DFT results

crystal & space group & method & average electron effective mass [m₀] \\
\hline
AuSbS$_2$ & P$\bar{1}$ & PBEsol & 0.36 \\